We ran DFT (r2SCAN) on CoNaS2 in P-3m1 and found that its ab-plane effective electron mass is 0.60 m0 and its electron effective mass along c is 1.2 m0.
When C9H13N5O5 in P21 is calculated with r²SCAN+rVV10, the E_hull is 229 meV/atom, the cohesive energy is 4.67 eV atom⁻¹ and the density ρ is 1.63 g/cc.
We ran hybrid DFT (HSE06) on Li2NpSe4Tl2 in C2/m and found that its theoretical direct band gap is 2.14 eV.
We ran hybrid DFT (HSE06) on Br8Cs3Na3Pb in R-3m and found that its theoretical direct band gap is 4.79 eV, its bandgap calculated with spin–orbit coupling (SOC) is 3.92 eV and its theoretical SOC-corrected minimum direct gap is 4.17 eV.
We ran DFT (r2SCAN) on P2ScTa in R3m (remark: metallic, and in good metals electrons carry most of the heat) and found that its bulk modulus divided by modulus of rigidity is 1.59, its P-wave velocity V_P is 6.22 km s⁻¹, its shear wave velocity is 3.63 km s⁻¹, its mean sound velocity v_m is 4.03 km s⁻¹, its Debye temp. is 466 K and its κ_min is 1.1 W m-1 K-1.
We ran DFT (r2SCAN) on HfRhRuTi in F-43m and found that its bulk modulus is 205 GPa.
We ran r²SCAN+rVV10 on GeSbSe in C2/m and found that its nearest-neighbour bond length d(Ge–Se) is 2.39 angstrom and its nearest-neighbour bond length d(Ge–Sb) is 2.68 angstrom.
When Au3GaSc4 in R-3m is calculated with DFT (r2SCAN), the average volume per atom is 19.3 Å^3/atom.
We ran DFT (r2SCAN) on Fe4Ti5V in P4/mmm and found that its shear modulus G is 98.5 GPa, its modulus of elasticity is 249 GPa, its ν is 0.27, its density ρ is 6.42 g/cc, its bulk modulus B is 177 GPa and its A_U is 0.23.
We ran r²SCAN+rVV10 on AuCsHgSe2 in Cmme and found that its average QTAIM atomic volume of Cs is 37.9 Å³, its average QTAIM atomic volume of Hg is 24.1 Å³, its average QTAIM atomic volume of Au is 28.1 Å³ and its average QTAIM atomic volume of Se is 31.4 Å³.
When Li3Mn4O8 in C2/m is calculated with hybrid DFT (HSE06), the maximum absolute local magnetic moment on Mn (atomic-sphere integration) is 3.32 μB.
When BiGeO6Ti in P-31c is calculated with DFT (r2SCAN), the unscreened intraband plasma energy is 2.24 eV, the minimum Drude plasma frequency over polarization directions is 1.90 eV, the lowest plasmon excitation energy is 1.07 eV, the transparency bandwidth above the plasmon resonance is 0.00 eV, the solar absorptance α_s (opaque) is 75 % and the T_vis of a 10 nm film is 68 %.
We ran r²SCAN+rVV10 on AsCl6Tl3 in P21/c and found that its nearest-neighbour bond length d(As–Cl) is 2.50 angstrom and its nearest-neighbour bond length d(Tl–Cl) is 3.06 angstrom.
When AgGe4Pt3Y2 in P-4m2 is calculated with DFT (r2SCAN), the Im ε_inter at ħω = 3 eV is 11 and the Im ε_inter at ħω = 5 eV is 7.6.
We ran DFT (r2SCAN) on Ag5Ba6Sn in Immm and found that its C44 is 14.7 GPa, its C55 is 9.2 GPa and its C66 is 13.9 GPa.
When La4AgO7 in C2/m is calculated with DFT (r2SCAN), the shear modulus G is 51.3 GPa, the modulus of elasticity is 135 GPa, the ν is 0.31, the density ρ is 6.80 g/cc, the bulk modulus B is 110 GPa and the A_U is 1.5.